formula & symmetry & method & result \\
\hline
La₂Hf₂Ta₂N₅ & P-3m1 & DFT (r2SCAN) & energy of formation -1.5 eV/atom \\
Cr3VN4 & P-6m2 & DFT (PBE) & energy of formation -0.7 eV/atom \\
BaRuAsF & P4/nmm & DFT (r2SCAN) & net moment 0.0 μB/atom \\
TiVO₄ & Pmn2₁ & DFT (r2SCAN) & density 4.44 g/cm³; energy above competing phases 18 meV/atom; cohesive energy 6.41 eV/atom \\
SrYbAuAs & F-43m & DFT (PBE) & computed band gap 0.1 eV \\
TlCl₂ & I4₁/a & HSEsol & computed band gap 3.3 eV \\
Ni(CN)Cl & Cmce & DFT (r2SCAN) & computed least direct gap 0.88 eV \\
W₃MnB₄ & Pmm2 & DFT (r2SCAN) & largest atomic moment 2.52 μB; magnetisation 0.39 T; size of the spin polarisation at Fermi level 10 %; lead of parallel spins over the best other order 7 meV per magnetic atom \\